First-principles data

Crystal & Symmetry & System & Theory & Atomic volume [Å^3/atom] \\
\hline
Au1 Cu1 Ga1 Mg1 & F-43m, #216 & - & hybrid DFT (HSE06) & 16 \\
In2 Si1 Zr3 & P4/mmm, #123 & - & HSEsol & 20 \\
HfSnO4 & Cmmm & -0.5% biaxial strain in the (001) plane & SevenNet-0 (machine-learned potential) & 13 \\
Ba1 Bi2 O4 & C2/m, #12 & +1.2% biaxial strain parallel to (100) & HSE06+D3(BJ) & 19 \\
Hf2 N6 Ti3 Zr1 & C2/m, #12 & uniaxially strained by -0.8% along [100] & HSE03+SOC & 10 \\
Br2 Cl2 Rb2 Zn1 & I4/mmm, #139 & - & MACE-MPA-0 (machine-learned potential) & 32 \\
Cd3 Mg1 Te4 & Pmm2, #25 & - & r²SCAN+SOC & 35 \\
C6 Nb1 Si4 Ti1 & Pmm2, #25 & - & DFT-LDA & 11 \\
Au2 Ba1 Mg1 Sn1 & I-4m2, #119 & - & optB86b-vdW & 25 \\
MnRh2Ga & Fm-3m & -0.75% uniaxial strain along [001] & MACE-MPA-0 (machine-learned potential) & 14 \\
W3Zn & Pm-3n & - & BEEF-vdW & 16 \\
δ-Al$_{3}$Ni$_{2}$ & - & uniaxially strained by -3% along [11-20] & HISS & 13 \\